PBE predicts that rhombohedral LaLuAl2O6 (space group R32, no. 155) (remark: doubtful) has an average distance from the Lu site to its 3 nearest neighbors of 2.239 Å.

rVV10 predicts that trigonal Lu2Ge2O5 (space group P-3m1, no. 164) (remark: doubtful) has an average distance from the Lu site to its 3 nearest neighbors of 2.125 Å.